DFT results

According to DFT-PBEsol, a neutral Te monovacancy (site 1 of 4) in Hg6ZnSe3Te4 in Cm (periodic cell with 42 atoms) has a computed E_LUMO − E_HOMO of 0.000 eV.
At the hybrid DFT (HSE06) level, a neutral Si vacancy (4-fold site) in HfTiNi2Si2 in R3m (24-atom cell) shows a computed E_LUMO − E_HOMO of 0.121 eV.
According to HSE12s, neutral interstitial He in Cd2Sn2AsSb3 in C2 (periodic cell with 32 atoms) has a computed E_LUMO − E_HOMO of 0.133 eV.
At the DFT (r2SCAN) level, a Hf substitutional on Hg in stannite Cu2HgSiTe4 in I-42m (site fraction 1/5) shows a computed E_LUMO − E_HOMO of 0.000 eV.
According to hybrid DFT (HSE06), In8BiAs9 in R3m (far pair) has a computed E_LUMO − E_HOMO of 0.000 eV.
According to DFT-PBEsol, a Te substitutional on As (next to 4 In) in In3Ga2As2Sb3 in R3m (site fraction 1/8) has a computed E_LUMO − E_HOMO of 0.000 eV.
According to HSEsol, a F substitutional on O (next to 3 Na, 2 Ni and 1 Pb) in Na2NiPbO4 in P2/m (25% F substitution) has a computed E_LUMO − E_HOMO of 0.527 eV, a net spin magnetic moment per cell of 1 μB and a maximum site-projected spin moment of 0.343 μB.
According to RS-DDH, K substituting for Ce in ceria (CeO2) in Fm-3m (1 in 8) has a computed E_LUMO − E_HOMO of 0.000 eV.
At the DFT-PBEsol level, an As substitutional on Se in ScAuSnS2Se in Cmcm (site fraction 1/6) shows a computed E_LUMO − E_HOMO of 0.000 eV.
According to HISS, a neutral O monovacancy (next to 4 La) in La6IrO12 in R-3 (periodic cell with 38 atoms) has a computed E_LUMO − E_HOMO of 2.662 eV, a net spin magnetic moment per cell of 4 μB and a maximum site-projected spin moment of 1.171 μB.
At the hybrid DFT (HSE06) level, In4NP3 in R3m shows a computed E_LUMO − E_HOMO of 0.000 eV.
According to hybrid DFT (HSE06), Te substituting for Ti in cubic SrTiO3 in Pm-3m (1 in 7) has a computed E_LUMO − E_HOMO of 1.867 eV.
At the DFT (r2SCAN) level, a N substitutional on O (6-fold site) in Ac2O3 (actinium oxide) in P-3m1 (site fraction 1/27) shows a computed E_LUMO − E_HOMO of 1.223 eV.
According to hybrid DFT (HSE06), a Ge substitutional on Ga (site 2 of 4) in Ga8PAs7 in R3 (site fraction 1/16) (remark: doubtful: a hybrid seldom loses a moment, so this one has probably kept a false state from its start) has a computed E_LUMO − E_HOMO of 0.000 eV, a net spin magnetic moment per cell of 0.000 μB and a maximum site-projected spin moment of 0.000 μB.
According to AK13, an In substitutional on Pt (site 3 of 3) in TiPt3SSe7 in Cm (site fraction 1/6) has a computed E_LUMO − E_HOMO of 0.000 eV.
According to v2-sregTM, a Sn substitutional on Re in ReSTe in F-43m (site fraction 1/16) (remark: doubtful: the moment doesn't fit the electron count, so bands are partly filled on this k-mesh) has a computed E_LUMO − E_HOMO of 0.000 eV.